DFT results

An O vacancy holding one H (charge 0; as H on metal; the missing O was bonded to 2 Ga and 1 Zn; nearest metals Ga at 1.6 Å, Ga at 1.8 Å, Zn at 2.2 Å, Ga at 2.9 Å and Ga at 3.1 Å) in amorphous Ga-Zn oxide (Ga:Zn = 5:1) was studied in r2SCAN (remark: not checked against measurements; a learned potential made the glass; it may ionize in a larger cell; this form is never the stable one in HSE06), where its In, Ga and H hyperfine-induced ESR width (SD of the full spectrum about its centre) equals 121.3 mT, its square root of the second central moment of the full EPR spectrum due to In, Ga and H hyperfine interactions without the nucleus contributing most equals 11.1 mT and its spin PR (fraction of the ~170-atom supercell) equals 0.030. zinc-blende-type Al0.67Sc0.33N alloyed with Lu at a cation fraction of 4.17% (fully relaxed, single Al30Sc16Lu2N48 SQS) was studied in r2SCAN+rVV10, where its effective number of nearest neighbors of N equals 3.8 and its average bond length l_av of N equals 1.960 Å.